Ba₂SrPd₄Bi₃ [C222], Sn replacing Bi (5-fold site), 1 in 9 / rev-vdW-DF2 / density of states within about 0.4 eV of the Fermi energy: 0.495 states/eV per atom
Pd6Sb2P [P31m], neutral Pd vacancy (11-fold site), 27-atom cell, from the pure elements / hybrid DFT (HSE06) (remark: doubtful: it includes the strain energy of another functional's geometry) / ΔE_f: 0.78 eV
Cu2GeS3 [Imm2], (010) surface, 22.1 Å film / r2SCAN+SOC / ionization potential: 4.80 eV
Y2Cu2Ga [C2/m], neutral Y interstitial, 35-atom cell / r2SCAN+SOC / density of states within about 0.4 eV of the Fermi energy: 0.697 states/eV per atom
ScPdIn₂, (001)-cut slab, about 11 Å thick (on the ordered crystal's own axes), with Al for the outermost In / hybrid DFT (HSE06) / theoretical electronic band gap: 0.00 eV
CsKRb₂Ca₄As₄ [I4mm] / DFT (r2SCAN) / strong-absorption edge at α = 10 × 10⁴ cm⁻¹: 2.568 eV / reflectance (589 nm): 24.21 % / refractive index at 589 nm: 2.937 / 589 nm extinction coefficient: 0.039 / refractive index at 193 nm: 0.952 / 193 nm extinction coefficient: 1.078
AgCuSb [P4/nmm], (100) slab, 12.5 Å film / DFT-PBEsol / work function: 4.67 eV
ZrBr₂I₂ [P1̄], neutral Cu at an interstitial site, 30-atom cell, from the pure elements / vdW-DF2 (remark: doubtful: it includes the strain energy of another functional's geometry) / ΔE_f: 1.53 eV
Ca₂Cu₄AlGe₃ [P4̄m2], neutral Ge vacancy (5-fold site), 30-atom cell, from the pure elements / SevenNet-0 (machine-learned potential) / ΔE_f: 1.55 eV
Mn₃Co₂Te₆ [R3̄] / hybrid DFT (HSE06) / theoretical electronic band gap: 0.00 eV
L12 Pd3Sn [Pm-3m], Cr substituting for Sn, 1 in 8 / DFT (r2SCAN) (remark: doubtful: the moment doesn't fit the electron count, so bands are partly filled on this k-mesh) / net spin magnetisation per cell: 3.342 μ_B / largest local magnetic moment (spin contribution): 3.572 μ_B
Sc₆As₂Te₃Se [C2/m], neutral Se on the As site, 36-atom cell / DFT (r2SCAN) / avg. 1NN radial relaxation around the defect (+ outward, − inward): 0.049 angstrom / maximum host-atom displacement Δr_max: 0.067 angstrom
MnNi₁₄Sn [P4/mmm], neutral Ni vacancy (site 2 of 5), 32-atom cell, from the pure elements / DFT-PBEsol / ΔE_f: 1.58 eV
Ta₂NbW₃Mo₆ [Immm] / DFT-PBEsol / E_form: -0.13 eV per atom
Nb₆WC₂N₅ [P1], neutral N on the C site (next to 6 Nb), 28-atom cell / hybrid DFT (HSE06) / density of states within about 0.4 eV of the Fermi energy: 0.198 states/eV per atom
CaCuF5 [C2/c] / PBEsol+DMFT (remark: not the ground state) / largest long-lived d-shell local moment in the paramagnetic state: 1.801 μ_B / max. d-shell μ_inst: 1.847 μ_B
Mg₇In [C2/m], neutral Mg vacancy (next to 2 In and 10 Mg), 32-atom cell / DFT (r2SCAN) / density of states within about 0.4 eV of the Fermi energy: 0.389 states/eV per atom
Ca2AgO6I [R3], neutral I interstitial, 30-atom cell, from the pure elements / DFT (LDA) (remark: doubtful: it includes the strain energy of another functional's geometry) / ΔE_f: 1.28 eV
RuAl2 [Fddd], O substituting for Al, 1 in 16 / mTASK / theoretical highest occupied to lowest unoccupied eigenvalue gap: 0.000 eV
BaCuZnAl [R3m], neutral Cu vacancy, 32-atom cell, from the pure elements / MACE-MPA-0 (machine-learned potential) / ΔE_f: 0.80 eV
GaGe₃C₃N [Pm] / DD-PBE0 / theoretical electronic band gap: 2.91 eV
NaSrPb₃B₃N₆ [R3̄m] / DFT (r2SCAN) / reciprocal of the direction-averaged inverse hole effective mass: 0.442 m_e / G_H: 40.55 GPa / Hill-averaged Young's modulus: 104.3 GPa / Poisson's ratio ν_H in the Hill approximation: 0.286 / polycrystalline P-wave velocity: 4.562 km/s / transverse sound velocity v_t of the polycrystalline aggregate: 2.495 km/s
Mg₂Pb₃S₄Se [R3̄m], (112̄0) slab, 4.0 Å film / hybrid DFT (HSE06) / mean nearest-neighbor separation: 2.555 angstrom / film thickness (nucleus to nucleus): 2.041 angstrom / closest atom–atom distance: 2.461 angstrom
Ta₃Nb₃Ga₂N₂ [Cm] / PET-OMat-S (machine-learned potential) / E_form: -0.68 eV per atom
Be₂Ge₂PAs₃ [C2] / r2SCAN+rVV10 / E_form: -0.26 eV per atom
Hf₂Nb₂CN₃ [P4/mmm] / HSE03 / density of states within about 0.4 eV of the Fermi energy: 0.363 states/eV per atom
BaPdP [I41md], (100) surface, 10.9 Å film / DFT-PBEsol / density of states within about 0.2 eV of the Fermi energy: 0.641 states/eV per atom
Hf2TaSe3Te3 [P1] / rev-vdW-DF2 / theoretical electronic band gap: 0.00 eV
Mg₄Pd₃Au [R3̄m], neutral Pd vacancy (site 2 of 2), 32-atom cell, from the pure elements / GAM (remark: doubtful: it includes the strain energy of another functional's geometry) / ΔE_f: 2.32 eV
Zr2Sn [P63/mmc] / DFT (LDA) / density of states within about 0.4 eV of the Fermi energy: 0.692 states/eV per atom
LiZrPtGa [F-43m], (110) surface, 11.1 Å film / DFT-PBEsol / surface energy σ: 1.83 J/m²
MgZn₄Te₅ [I4̄m2], Ga replacing Zn (site 1 of 2), 1 in 12 / hybrid DFT (HSE06) (remark: doubtful: it includes the strain energy of another functional's geometry) / substitution energy: 1.46 eV